Computed values

compound, system, theory, remark, result
amorphous In-Ga-Zn oxide (In:Ga:Zn = 2:3:1), -, r²SCAN, a learned potential made the glass, proportion of Ga atoms with CN = 4 65 %; proportion of Ga atoms with CN = 5 34 %; proportion of Ga atoms with CN = 6 1 %
N DB with two Si back bonds and one Ga back bond near the Si3N4/GaN interfaces on the polar faces, "1.4 Å into the amorphous Si3N4 from interface 1, the Ga face, (0001), of GaN against Si3N4, total charge 0, reaction: N• + H2 → N-H + H", HSE06 + transition-state theory with a kT/h prefactor, one path at one site in one model; the dangling bond's spin starts on another atom; not checked against measurements, log10(k_f/s⁻¹) with zero-point energy correction at 125 °C 6.9; log10(k_f/s⁻¹) with zero-point energy correction at 400 °C 9.6; decadic logarithm of the ZPVE-corrected rate constant of the reverse reaction in s⁻¹ at 125 °C 6.9; decadic logarithm of the ZPVE-corrected rate constant of the reverse reaction in s⁻¹ at 400 °C 9.6
H-passivated Si(100)-2×1 with each dimer atom bonded to one H, "reaction Si-H* + GeCl4 → Si-GeCl3* + HCl, 1.18 nm² surface unit cell", HSE06-D3(BJ)//r2SCAN+rVV10, r2SCAN+rVV10 missed its lab check on barriers; other bonds change too, surface reaction barrier starting from the adsorbed state 1.63 eV; TS energy relative to separated reactants 1.14 eV
"bare Cu(111) versus methylated amorphous SiO2 (a model of SiOCH), with 2.8 Si-CH3 and 1.4 OH per nm²", "initial uptake of AlCl3 after the inhibitor (dimethylamino)trimethylsilane (100 Pa; a layer with a one-molecule gap in each cell wherever it stays, which leaves SiOCH with none), precursor pressure at the surface 10 Pa", transition-state theory on r2SCAN+rVV10 (no better than guessing on published processes), "this method missed its lab check on sticking probabilities; first steps on ideal surfaces, not a film's selectivity; one patch of a glass that a learned potential made; the limits are for a further step that takes 1 s or no time; the slab may have a lower form; this approach missed its lab check on selectivity; uptake on Cu(111) may be too high", "lower bound on the base-10 logarithm of the uptake rate on Cu(111) relative to SiOCH at 250 °C -1.7; lower bound on the base-10 logarithm of the uptake rate on Cu(111) relative to SiOCH at 350 °C -3.8; maximum log10 ratio of uptake rates, Cu(111) over SiOCH, at 250 °C (upper bound) 0.0; maximum log10 ratio of uptake rates, Cu(111) over SiOCH, at 350 °C (upper bound) 0.1"